DFT results

1. Co4Be17Al3 in P-4m2: r2SCAN ΔE_f -0.3 eV atom⁻¹
2. HgGa2Si4Se2 in P63/mmc: r2SCAN+rVV10 ΔE_f -0.3 eV atom⁻¹
3. KIn5Te6 in P-3m1, no. 164: r2SCAN+rVV10 ΔE_f -0.5 eV atom⁻¹
4. Sc5Si2S3 in Cmmm, no. 65: r2SCAN ΔE_f -1.6 eV atom⁻¹